{"compound": "Ca4AgSnN2", "space_group": "Amm2, no. 38", "method": "r²SCAN", "enthalpy of formation [eV atom⁻¹]": -0.79}
{"compound": "Ir2Zn5", "space_group": "C2/c", "method": "r²SCAN", "enthalpy of formation [eV atom⁻¹]": -0.24}
{"compound": "Sr(NH2)2", "space_group": "P21/c", "method": "r²SCAN", "enthalpy of formation [eV atom⁻¹]": -0.65, "expt.": "Sr(NH2)2 (I41/amd): formation enthalpy = -83.2 kcal/mol (298 K)"}
{"compound": "Tl2CdI2F2", "space_group": "I4/mmm, no. 139", "method": "r²SCAN+rVV10", "enthalpy of formation [eV atom⁻¹]": -1.45}